Calculated properties

Within hybrid DFT (HSE06), Cs2AuCdI (P4/nmm) (remark: without LO-TO splitting) is found to have a highest-frequency Γ mode without LO–TO splitting of 120 1/cm.